{"formula": "trigonal InAsO4", "sg": "P3_121", "xc": "MACE-MPA-0 (machine-learned potential)", "remark": "without LO-TO splitting", "highest Γ-point phonon frequency [cm^-1]": 875}
{"formula": "cotunnite-type SnCl2", "sg": "Pnma", "case": "+3% isotropic strain within the (100) plane", "xc": "rev-vdW-DF2", "remark": "doubtful", "average electron effective mass [m₀]": 1.19}
{"formula": "rhombohedral CrAgSeTe", "sg": "R3m", "xc": "SevenNet-0 (machine-learned potential)", "formation energy [eV/atom]": -0.3}
{"formula": "orthorhombic TiSi2O6", "sg": "C222", "xc": "DFT-PBEsol", "mean atomic volume [Å3/atom]": 16}
{"formula": "trigonal NbTi2S2Se4", "sg": "P3m1", "case": "keeping the Ti2VS2Se4 lattice", "xc": "LAK", "DOS near EF (about ±0.2 eV) [states/eV per atom]": 0.341}
{"formula": "Ba3Ti2SnO9", "sg": "Cmmm", "case": "at 10 GPa", "xc": "DFT-r2SCAN", "maximum first-shell bond length around barium [Å]": 2.849, "volumetric strain [%]": -5.035}
{"formula": "monoclinic ZnHgCd4S6", "sg": "Cm", "case": "P = 2 GPa", "xc": "DFT-PBE", "mean atomic volume [Å3/atom]": 24}
{"formula": "rhombohedral CsAsF6", "sg": "R-3", "xc": "r2SCAN+rVV10", "average electron effective mass [m₀]": 0.85}